DFT results

HSE06 run on Zr4O in R-3, Vac_O^0 center (site 2 of 2), in the zirconium-rich limit, using a cell of 30 atoms (remark: doubtful: it includes the strain energy of another functional's geometry) finished: formation energy = 0.06 eV
LDA run on CdMg3CsAs3 in Pmm2, F_i^0 center, relative to the pure elements, supercell of 32 atoms (remark: doubtful: it includes the strain energy of another functional's geometry) finished: formation energy = -3.61 eV
r2SCAN run on AlCa3Na3Sb4 in P6_3mc, Vac_Na^0 center, relative to the pure elements, supercell of 44 atoms (remark: doubtful) finished: formation energy = 1.63 eV
PET-OMat-S+D3(BJ) (machine-learned potential) run on Zn3Cd5Se6Te2 in R3m, Cd_Te^0 center (next to 4 Cd), relative to the pure elements, supercell of 48 atoms finished: formation energy = 1.92 eV
BEEF-vdW run on Bi2ZnF12, Vac_Bi^0 center in a sheet, relative to the pure elements, supercell of 30 atoms (remark: doubtful: it includes the strain energy of another functional's geometry) finished: formation energy = 12.41 eV
MACE-MPA-0 (machine-learned potential) run on Pd14MnMg in P4/mmm, Vac_Pd^0 center (site 4 of 5), relative to the pure elements, supercell of 32 atoms finished: formation energy = 1.32 eV
PBEsol run on AlPt3Y2Si4 in P-4m2, Vac_Pt^0 center (4-fold site), relative to the pure elements, supercell of 30 atoms finished: formation energy = 3.33 eV
LDA run on MnAt2 in C2/m, neutral Mn-on-At antisite, 36-atom cell, Mn-rich (remark: doubtful: it includes the strain energy of another functional's geometry) finished: formation energy = 4.42 eV
rVV10 run on TaPtTe5 in P21/m, neutral Ta vacancy, 28-atom cell, from the pure elements finished: formation energy = 2.65 eV
HSE06 run on Zn3IrHf4 in Pmmm, Vac_Hf^0 center (next to 6 Hf, 2 Ir and 6 Zn), relative to the pure elements, supercell of 32 atoms (remark: doubtful: it includes the strain energy of another functional's geometry) finished: formation energy = 1.10 eV
PET-MAD-S 1.6 (machine-learned potential) run on ordered W0.375Mo0.625 in Im-3m, C_i^0 center, in the tungsten-rich limit, using a cell of 32 atoms finished: formation energy = 1.84 eV
TM run on ordered Mg0.25Zn0.75Se in P-43m, Vac_Mg^0 center, relative to the pure elements, supercell of 32 atoms (remark: doubtful: it includes the strain energy of another functional's geometry) finished: formation energy = 4.58 eV
PBEsol run on Ta2Zr in Fd-3m, Vac_Zr^0 center, in the tantalum-rich limit, using a cell of 24 atoms finished: formation energy = 4.71 eV
PET-OMAD-S (machine-learned potential) run on GaZn8Mg3 in Cm, Vac_Zn^0 center (site 2 of 6), relative to the pure elements, supercell of 36 atoms finished: formation energy = 0.38 eV
PBEsol run on SnPb2Mg2S5 in R3m, Vac_Pb^0 center (site 1 of 2), relative to the pure elements, supercell of 30 atoms finished: formation energy = 1.29 eV
HSE06 run on Cs3RbCd2Pb2 in Pm, neutral Pb-on-Cd antisite, 32-atom cell, from the pure elements (remark: doubtful: it includes the strain energy of another functional's geometry) finished: formation energy = 0.41 eV
LDA run on Ag2CaSrAs2 in P-3m1, Ag_As^0 center, relative to the pure elements, supercell of 24 atoms (remark: doubtful: it includes the strain energy of another functional's geometry) finished: formation energy = 2.02 eV
rMS-RPBEl run on Ag3SiTe4 in Pmn2_1, Vac_Si^0 center, relative to the pure elements, supercell of 32 atoms (remark: doubtful: it includes the strain energy of another functional's geometry) finished: formation energy = 1.41 eV
r2SCAN run on Ga4Zr8CN3 in P-3m1, Ga_Zr^0 center (site 3 of 4), relative to the pure elements, supercell of 48 atoms finished: formation energy = 3.00 eV
PBEsol run on In2CuSe3Cl in P1, Vac_Cu^0 center, relative to the pure elements, supercell of 35 atoms finished: formation energy = 0.86 eV
PBEsol run on ScCu2O4 in I41/a, neutral Sc vacancy, 28-atom cell, from the pure elements finished: formation energy = 10.21 eV
PBEsol run on Zn3CdSe2Te2 in Pmm2, Vac_Cd^0 center, relative to the pure elements, supercell of 32 atoms finished: formation energy = 2.16 eV
r2SCAN run on Hg2Cd2PbSe5 in P1, Vac_Se^0 center (next to 1 Cd, 1 Hg and 2 Pb), relative to the pure elements, supercell of 30 atoms (remark: doubtful: it includes the strain energy of another functional's geometry) finished: formation energy = 0.88 eV
PBEsol run on Zn2Cd3Mg3O8 in Amm2, Vac_Cd^0 center (site 1 of 2), relative to the pure elements, supercell of 32 atoms (remark: doubtful) finished: formation energy = 3.24 eV